Calculated properties

[RPBE ΔSCF on r2SCAN+rVV10 geometries] bare W(110), surface W atom (bonded to 10 W, and to C of the adsorbate; level with the adsorbate-free surface's top heavy atom) beside the adsorbed product of the step SiMe3* → SiMe2* + Me* (earlier: SiMe3(NMe2) dissociates at its bond to NMe2), coverage 0.88 per nm² (remark: its lab check passed, but had no case like this; the product may have lower forms): W 4f7/2 BE (vs. EF, one-point calibration to experiment) = 31.19 eV, binding energy offset of the tungsten 4f7/2 photoemission peak from the substrate's own peak = -0.20 eV